Ti4AuSbN2 (P-6m2), Pb substituting for Sb, 1 in 4 by LDA (remark: doubtful: it includes the strain energy of another functional's geometry) → energy of substitution 0.44 eV
Ca2BiSbO6 (R3), neutral Bi interstitial, 40-atom supercell by r2SCAN → maximum displacement of a host atom from its unrelaxed position 1.754 Å
HfSnS2Te2 (P3m1), neutral S monovacancy (next to 3 Hf), 24-atom supercell by HSE06+D3(BJ) → near-Fermi-level density of states (DOS, window half-width ≈ 0.4 eV) 0.259 states/eV per atom
CsCl-type CaPd by r2SCAN-L → computed bandgap energy 0.00 eV
Ir2I5Br (Cm) by rev-vdW-DF2 → computed bandgap energy 1.07 eV
Hf3Pd2In3 (P-62m), (10-10) surface, 19.3 Å film by AM05 → near-Fermi-level density of states (DOS, window half-width ≈ 0.2 eV) 0.709 states/eV per atom
CuCoS2 (P21/m) by PBEsol (remark: doubtful) → average electronic part of the relative permittivity 20.53, directionally averaged long-wavelength refractive index 4.530
Sr2CrN3 (P-1) by HSE06 → computed smallest valence-to-conduction band gap at the same k-point 2.030 eV